Computed values

We ran PBEsol on cinnabar-type HgSe (remark: doubtful) and found that its ε(0) is 31. In the lab, HgSe (phase not stated) shows a static permittivity of 25.6 (298 K, 10 kHz to 1 MHz).